First-principles data

Formula	Space group	Case	observed	Functional	Remark	Result
monoclinic RbGeVTe3	P21/m	-	-	r2SCAN + spin-orbit coupling	-	orbital contribution to the V magnetic moment with spins oriented along [−0.04 0 1] -0.004 μB
orthorhombic CaY2CuAu2In3	Amm2	-	-	r2SCAN	-	Au NQCC (absolute value) 319 MHz; highest Au NQR frequency 161 MHz
monoclinic Sr2Ga	C2/m	-	-	r2SCAN	-	density of electronic states at ε_F 0.53 per eV per atom
wurtzite InN	-	at T = 300 K	thermal conductivity = 1.2 W/(cm K), thermal conductivity = 100 W/(m K) (wurtzite, 300 K)	r2SCAN	-	lattice contribution to the thermal conductivity parallel to a 110 W/m-K; lattice contribution to the b-axis thermal conductivity 110 W/m-K; c-axis lattice thermal conductivity 130 W/m-K
WCr4Ir	F-43m	-	-	r2SCAN	-	average chromium spin moment with its induced spin polarisation included 0.42 μB
monoclinic Y2CoNi	P21/m	-	-	r2SCAN	-	Curie-Weiss temperature θ_CW -22 K
triclinic MnTiO3	P-1	-	-	r2SCAN + spin-orbit coupling	-	magnetocrystalline anisotropy constant 0.053 MJ/m³; magnetocrystalline energy 0.019 meV per magnetic atom
monoclinic Bi6MgO8(SO4)2	C2	Sn-on-Bi substitution (Sn_Bi), 4c site (0.15, 0.51, 0.65), most favorable growth conditions for this defect	-	r2SCAN with HSE06 band edges	-	formation energy in the +1 charge state with the Fermi level at the valence band maximum 0.46 eV
hexagonal Y2Fe6Ge3	P-62m	-	-	r2SCAN + spin-orbit coupling	-	magnetocrystalline anisotropy constant 0.54 MJ/m³; magnetocrystalline energy 0.099 meV per magnetic atom
monoclinic CrNi3Pd4	C2/m	-	-	r2SCAN	-	energy above the hull (EAH) 85 meV per atom; atomization energy per atom 4.23 eV/atom; N(E_F) 1.03 per eV per atom; band value of the electronic specific heat coefficient 19.36 mJ/(mol K²); volumetric mass density 10.19 g/cm3
orthorhombic Co2Ni3Pt3	Pmmm	-	-	r2SCAN	-	principal component of the electric field gradient at the cobalt site -2.97 ×10²¹ V/m²; Co-site field-gradient asymmetry parameter 0.82; Co NQCC (absolute value) 30.2 MHz; highest Co NQR frequency 6.01 MHz
Na3BP2	P21/c	interstitial B	-	HSE06	further charges may be stable	(-2/-3) CTL above the VBM 2.61 eV; (-2/-3) CTL below the CBM 0.00 eV
stannite Cu2CdSiTe4	I-42m	-	-	GW (G0W0 from r2SCAN)	-	calculated lowest direct bandgap 1.35 eV; calculated energy gap including spin-orbit interaction 1.18 eV; calculated direct band gap with SOC 1.18 eV
CdAl4As4S	R3m	-	-	r2SCAN	-	polaron-renormalized hole effective mass 0.89 m₀
rhombohedral VRh4Ge2	R-3m	-	-	r2SCAN	-	average QTAIM atomic volume of V 8.8 Å3; average QTAIM atomic volume of Rh 17.0 Å3; average QTAIM atomic volume of Ge 12.9 Å3
triclinic C14H16N2O8Zn	P-1	-	-	r2SCAN + spin-orbit coupling	-	intrinsic carrier concentration n_i at T = 900 K 1.4e+15 cm⁻³
body-centered cubic Na	-	-	-	AM05	-	elastic constant C33 8.4 GPa
monoclinic Cu2ZnSiTeS3	Cm	-	-	r2SCAN	-	√⟨u²⟩ per Cartesian component for Cu at 0 K 0.053 Å; √⟨u²⟩ per Cartesian component for Zn at 0 K 0.049 Å; √⟨u²⟩ per Cartesian component for Si at 0 K 0.048 Å; √⟨u²⟩ per Cartesian component for Te at 0 K 0.037 Å; √⟨u²⟩ per Cartesian component for S at 0 K 0.050 Å
Tl2CaPaSe4	P2/m	-	-	r2SCAN+rVV10	-	max. atomic-sphere spin moment m_s 0.98 μB
Na3Hg2	P42/mnm	-	-	r2SCAN	-	principal component of the electric field gradient at the mercury site -6.95 ×10²¹ V/m²; Hg-site field-gradient asymmetry parameter 0.55; Hg NQCC (absolute value) 65.0 MHz; highest Hg NQR frequency 34.1 MHz
WCo2Ni	I4/mmm	-	-	r2SCAN	The state that began with all its spins parallel has moments of quite other sizes, and lies 18 meV per spin above this order in r2SCAN, which is far less than in the model. So its spins don't follow the model, and none of these values can be relied on	Curie-Weiss temperature θ_CW -495 K
tetragonal MnPtCu2	I-4m2	-	-	r2SCAN + spin-orbit coupling	-	orbital magnetic moment of manganese with spins along c 0.024 μB; m_orb(Mn) for M ∥ a 0.029 μB
monoclinic NaMoO2	P2/c	-	-	r2SCAN+U	-	avg. Bader charge (Na) 0.87 e; avg. Bader charge (Mo) 1.86 e; avg. Bader charge (O) -1.37 e
monoclinic Ba2V3O9	P21	-	-	r2SCAN+U	-	√⟨u²⟩ per Cartesian component for Ba at 0 K 0.040 Å; √⟨u²⟩ per Cartesian component for V at 0 K 0.040 Å; √⟨u²⟩ per Cartesian component for O at 0 K 0.064 Å
orthorhombic LaPtCu2Ga2	Cmmm	-	-	r2SCAN	-	principal component of the electric field gradient at the lanthanum site 2.83 ×10²¹ V/m²; principal component of the electric field gradient at the platinum site 4.59 ×10²¹ V/m²; Pt-site field-gradient asymmetry parameter 0.80
monoclinic HgGa2Br8	C2/m	-	-	r2SCAN+rVV10	-	principal component of the electric field gradient at the mercury site 9.20 ×10²¹ V/m²; Hg-site field-gradient asymmetry parameter 0.62; Hg NQCC (absolute value) 86.1 MHz; highest Hg NQR frequency 45.8 MHz
orthorhombic LaMnC2	Amm2	-	-	r2SCAN + spin-orbit coupling	-	orbital magnetic moment of lanthanum with spins along c -0.010 μB; orbital magnetic moment of manganese with spins along c 0.011 μB; orbital moment μ_L of La for b-axis magnetisation -0.004 μB; orbital moment μ_L of Mn for b-axis magnetisation 0.006 μB
tetragonal Rh4PtGa5	P4/mmm	-	-	r2SCAN	-	principal component of the electric field gradient at the platinum site 4.29 ×10²¹ V/m²; Pt-site field-gradient asymmetry parameter 0.00
brownmillerite-type Ca2Al2O5	-	Cr-on-Al substitution (Cr_Al), 4a position (0, 0, 0.49), optimal growth conditions for forming this defect	-	r2SCAN with HSE06 band edges	further charges may be stable	defect formation energy at mid-gap 0.07 eV
Bi3O2Se3	I4/mmm	-	-	r2SCAN shifted to the HSE06 gap + spin-orbit coupling	-	energy at which direct absorption first reaches 10 per micrometre 1.35 eV
tetragonal LaPt2Al9	I41/amd	-	-	r2SCAN	-	principal component of the electric field gradient at the platinum site 9.13 ×10²¹ V/m²; Pt-site field-gradient asymmetry parameter 0.23
MnNi5Zn4	P4/mmm	-	-	r2SCAN + spin-orbit coupling	-	magnetocrystalline anisotropy constant -0.14 MJ/m³; magnetocrystalline energy -0.034 meV per magnetic atom